DFT results

crystal; symmetry; system; theory; mean nearest-neighbour (NN) spacing [angstrom]; film thickness (nucleus to nucleus) [angstrom]; closest atom–atom distance [angstrom]
GeS₂ (germanium(IV) sulfide); Fdd2; (010) face, 20.7 Å film; r²SCAN; 2.227; 19.19; 2.204